{"formula": "Sr3Ta2TiO9", "sg": "P-3m1", "case": "-2.4% uniaxial strain along [11-20], other dimensions held", "xc": "mBEEF", "computed bandgap energy [eV]": 0.0}